Relaxed structures from a DFT study of the aqueous cleavage of the Sc-O bond of Sc(OH)F(H2O)-OSc(OH)2(H2O) (a cluster model of Sc2O3) by acid hydrolysis with H3O⁺; 3 further explicit waters, hydrolysis

They can include metastable forms and fragments. Learned potentials proposed many of the starting structures.

The products' complex (1 F, 16 H, 10 O and 2 Sc atoms, charge +1, singlet), relaxed in B3LYP-D4 in a continuum of water:
29
pbc="F F F"
O -1.78 -1.142 0.332
Sc -1.451 0.054 -1.247
O -3.284 0.624 -1.621
O 0.651 -0.557 -1.42
O -0.801 1.652 0.044
Sc 1.543 -0.277 2.363
O 2.312 -0.518 0.533
O 0.196 1.189 2.348
F 2.209 -1.309 3.854
O -0.804 1.468 -2.911
O 3.121 1.209 2.919
O 0.016 -1.746 2.001
O -1.641 -1.54 -2.805
H -2.666 -1.244 0.707
H -0.338 1.495 3.095
H -0.416 1.492 0.983
H 0.956 -1.216 -2.059
H 1.329 -0.542 -0.652
H 3.143 -0.087 0.289
H -1.091 -2.338 -2.739
H -3.671 1.036 -2.405
H -1.439 1.694 -3.609
H -0.346 2.422 -0.329
H 3.204 2.024 2.398
H 4.029 0.905 3.084
H 0.249 -2.68 1.897
H -0.736 -1.531 1.318
H -2.538 -1.85 -3.011
H 0.043 1.312 -3.358

The reactants' complex (1 F, 16 H, 10 O and 2 Sc atoms, charge +1, singlet), relaxed in B3LYP-D4 in a continuum of water:
29
pbc="F F F"
O 1.13 -0.742 -1.753
Sc -0.783 -0.102 -1.591
O -1.321 -1.784 -0.241
O -0.818 1.331 -2.941
O -0.329 1.019 0.12
Sc 0.788 0.479 1.792
O 2.293 -0.449 0.483
O 2.064 2.339 1.405
F -0.066 1.538 3.167
O 2.377 0.003 3.323
O -0.159 -1.281 1.991
O -3.013 0.316 -1.308
O -1.446 -1.61 -3.134
H 1.373 -1.528 -2.261
H 2.437 2.461 0.517
H 1.705 3.204 1.659
H -1.59 1.84 -3.222
H 1.902 -0.599 -0.462
H 3.162 -0.035 0.374
H -1.971 -1.296 -3.887
H -2.251 -2.021 -0.11
H 2.149 0.039 4.265
H -0.35 1.974 -0.041
H -0.916 -1.648 0.689
H -0.664 -1.509 2.784
H -3.325 1.208 -1.526
H -3.419 0.097 -0.454
H -1.861 -2.44 -2.847
H 2.903 -0.804 3.206
